DFT results

At the DD-RSH-CAM with spin-orbit coupling level, strontium dioxide (space group No. 139) shows a calculated excess of the least direct gap over the band gap by DD-RSH-CAM of 0.00 eV.